Calculated properties

We ran HSE06 on r2SCAN geometries on a Zn atom (bonded to 4 O; 3.72 Å from the defect) at an O vacancy holding two H (charge 0; as two H on metals; the missing O was bonded to 4 Zn; nearest metals Zn at 1.6 Å, Zn at 2.1 Å, Zn at 2.1 Å, Zn at 2.7 Å and Zn at 3.5 Å) in amorphous GaZnO_x (Ga/Zn = 1/5) (remark: such values missed their lab check; a learned potential made the glass; includes a lasting rearrangement of the glass) and found that its quadrupole coupling C_Q of ⁶⁷Zn is 29.8 MHz.
When a Zn atom (bonded to 4 O; 3.30 Å from the defect) at an O vacancy holding two H (charge +2; as one H on metal and a hydroxyl; the missing O was bonded to 1 In and 3 Zn; nearest metals Zn at 1.9 Å, Zn at 2.0 Å, In at 2.2 Å, Zn at 2.2 Å and Zn at 2.8 Å) in amorphous InZnO_x (In/Zn = 1/2) is calculated with LAK on r2SCAN geometries (remark: such values missed their lab check; a learned potential made the glass), the quadrupole coupling C_Q of ⁶⁷Zn is 20.9 MHz.
When a Zn atom (bonded to 4 O at 1.92 to 1.96 Å) in amorphous GaZnO_x (Ga/Zn = 1/2) (sample 3, generated by quenching, no defect introduced) is calculated with r2SCAN (remark: such values missed their lab check; a learned potential made the glass), the quadrupole coupling C_Q of ⁶⁷Zn is 20.5 MHz and the field-gradient asymmetry η is 0.68.
We ran HSE06 on r2SCAN geometries on a Zn atom (with a share of the trapped electrons; neighbours O at 1.93 and 1.96 Å; nearest metal Zn at 2.51 Å; 1.59 Å from the defect) at an O vacancy with one H 2.7 Å away (charge -1; as H on metal; the missing O was bonded to 4 Zn; the metals nearest to the vacant site are Zn at 1.6 Å, Zn at 1.7 Å, Zn at 1.7 Å, Zn at 2.8 Å and Zn at 3.1 Å) in amorphous InZnO_x (In/Zn = 1/5) (remark: such values missed their lab check; a learned potential made the glass; metals trap two of the electrons, and in HSE06 such forms are almost never as stable as charge +1) and found that its quadrupole coupling C_Q of ⁶⁷Zn is 45.8 MHz and its field-gradient asymmetry η is 0.16.
We ran LAK on r2SCAN geometries on a Zn atom (bonded to 4 O; 2.85 Å from the defect) at interstitial H (charge +1; as a hydroxyl; nearest metals Zn at 2.3 Å, Zn at 2.4 Å, Zn at 2.5 Å, Ga at 2.8 Å and Zn at 2.8 Å) in amorphous In-Ga-Zn-O (In:Ga:Zn = 1:3:6) (remark: such values missed their lab check; a learned potential made the glass; the sign means little, as η is near 1) and found that its quadrupole coupling C_Q of ⁶⁷Zn is 24.1 MHz.
When a Zn atom (bonded to 4 O; 2.32 Å from the defect) at interstitial H (charge +1; as a hydroxyl; nearest metals Zn at 2.3 Å, Zn at 2.4 Å, In at 2.7 Å, Zn at 2.9 Å and Zn at 3.2 Å) in amorphous In-Zn oxide (In:Zn = 1:3) is calculated with HSE06 on r2SCAN geometries (remark: such values missed their lab check; a learned potential made the glass; includes a lasting rearrangement of the glass), the quadrupole coupling C_Q of ⁶⁷Zn is 32.8 MHz.
We ran HSE06 on r2SCAN geometries on a Zn atom (bonded to 4 O; 2.87 Å from the defect) at interstitial H (charge -1; as a hydroxyl; nearest metals Zn at 2.3 Å, Zn at 2.5 Å, Zn at 2.6 Å, Zn at 2.6 Å and Ga at 2.8 Å) in amorphous Ga-Zn oxide (Ga:Zn = 1:1) (remark: such values missed their lab check; a learned potential made the glass; metals trap two of the electrons) and found that its quadrupole coupling C_Q of ⁶⁷Zn is 10.3 MHz.